Crystal	Symmetry	Functional	Result
B6 Fe5	Cmmm	r²SCAN	compression modulus 237 GPa
orthorhombic CaZrO3(100)	-	r²SCAN	ionization potential (IP) 6.1 eV
F7 Ga1 Pb1(110)	Imma	band alignment in G0W0 (on r2SCAN's bands)	G₀W₀ ionisation potential (IP) 12.90 eV; one-shot GW electron affinity at the most stable facet 5.85 eV
Ba1 Ca1 Hf2 O6	R3	HSE06	theoretical E_gap 5.9 eV